First-principles data

According to LC-ωPBE-D3(BJ)/SMD//B3LYP-D4, aqueous-phase Si–O bond cleavage by H2O, aided by H₃PO₄, in the SiO_xN_y model cluster Si(NH₂)₃-OSiH₃ (3 added explicit waters, c(etchant) = 1 mol/L, along the associative path) (remark: this method missed its lab check; the change with temperature is unreliable; probably overstates the barrier, as another protonated group would leave first) has a log10 of the pseudo-first-order Eyring rate constant per bond in s⁻¹ at 80 °C and 1 mol/L etchant of -2.3 and a log10 of the pseudo-first-order Eyring rate constant per bond in s⁻¹ at 160 °C and 1 mol/L etchant of 0.4.

At the rev-vdW-DF2 level, the band of the O-H stretch of hydrogen-bonded OH bonded to two Ga (the 2nd highest in wavenumber of 4 such; 2 modes per cell) on hydroxyl-terminated beta-Ga₂O₃(010) with 5.8 terminal and 5.8 bridged OH per nm² (A_cell = 1.4 nm²) shows an avg. bond length (stretching bonds) of 1.004 Å.

At the r²SCAN+rVV10 level, a Si atom (in C4H13NSi2; bonded to N and 3 C) of reacted SiMe3(NHSiMe3) (split into C4H13NSi2 (on Rh) and 2 × CH3 (on Rh)) on pristine Rh(111) (coverage 1.01 × 10¹⁴ cm⁻²) (remark: other products may be lower) shows an internuclear distance of the silicon-nitrogen bond of 1.78 Å, a minimum Si–C bond length of 1.86 Å, a longest Si–C bond length of 1.87 Å and a Δz above the uppermost heavy atom of the adsorbate-free surface of 3.5 Å.

According to rev-vdW-DF2//r²SCAN+rVV10, bis(cyclopentadienyl)dihydridomolybdenum adsorbed on a full inhibitor layer of (dimethylamino)trimethylsilane (bound by SiMe3(NMe2) → SiC5H14N* + ½ H2; 2.0 per nm²), less one molecule per cell, on bare W(110) surface (slab cell with a surface area of 1.48 nm²) (remark: not checked against measurements) has an E_ads of the molecule (negative = bound) of -3.87 eV.